Calculated properties

scheelite-type ZrSiO₄, iron dopant on a zirconium site, 1-in-8 replacement by TM (remark: doubtful: the moment doesn't fit the electron count, so bands are partly filled on this k-mesh) => total spin moment per cell 4.444 μ_B, largest atomic spin magnetic moment 3.998 μ_B
Y₂Tl₂SSe₃ (#156), neutral yttrium vacancy (next to 6 Se), cell size N_atoms = 32 by DFT (r2SCAN) (remark: doubtful) => total spin moment per cell 0.005 μ_B, largest atomic spin magnetic moment 0.000 μ_B
H₄CdCN₂OCl₂ (#2), selenium dopant on a chlorine site (2-fold site), 1-in-8 replacement by r2SCAN+D3(BJ) => total spin moment per cell 1 μ_B, largest atomic spin magnetic moment 0.483 μ_B
CrF₅ (#57), manganese dopant on a chromium site, 1-in-4 replacement by r2SCAN+rVV10 => total spin moment per cell 5 μ_B, largest atomic spin magnetic moment 1.895 μ_B
chalcopyrite CuGaS₂, iron dopant on a gallium site, 1-in-8 replacement by AM05 (remark: doubtful: the moment doesn't fit the electron count, so bands are partly filled on this k-mesh) => total spin moment per cell 4.84 μ_B, largest atomic spin magnetic moment 3.387 μ_B
Mg3CdSn2O8 (C2/m), neutral Mg vacancy (4-fold site), 28-atom cell by AM05 (remark: doubtful) => total spin moment per cell 0.489 μ_B, largest atomic spin magnetic moment 0.099 μ_B
KBi₂SbO₆ (#146), neutral potassium vacancy, cell size N_atoms = 40 by DFT (r2SCAN) => total spin moment per cell 1 μ_B, largest atomic spin magnetic moment 0.136 μ_B
Ca₂CrNbO₆ (#14), neutral niobium on the calcium site, cell size N_atoms = 40 by DFT (PBEsol) (remark: not the ground state) => total spin moment per cell 11 μ_B, largest atomic spin magnetic moment 2.338 μ_B
HgCoC₄N₄S₄ (#82), boron dopant on a carbon site, 12.5% B-doped by AM05+U => total spin moment per cell 7 μ_B, largest atomic spin magnetic moment 2.898 μ_B
LaCu2BiO2Se2 (P4mm), As substituting for Se (site 2 of 2), 1 in 8 by B1WC (remark: doubtful) => total spin moment per cell 1 μ_B
Li₅HF₄ (#166), oxygen dopant on a fluorine site (site 1 of 2), 1-in-16 replacement by AM05 => total spin moment per cell 1 μ_B, largest atomic spin magnetic moment 0.338 μ_B
Hf₂ZrS₄Se₂, neutral selenium vacancy (next to 1 Hf and 2 Zr) in a sheet, cell size N_atoms = 27 by HSE12 (remark: doubtful) => total spin moment per cell 2 μ_B